Computed values

## In4B6O15 (space group R3)
DFT (r2SCAN) results
elastic tensor component C11: 88.2 GPa
elastic tensor component C12: 37.7 GPa
elastic tensor component C13: 72.1 GPa
elastic tensor component C33: 218 GPa
elastic tensor component C44: 58.1 GPa
elastic tensor component C14: -14.0 GPa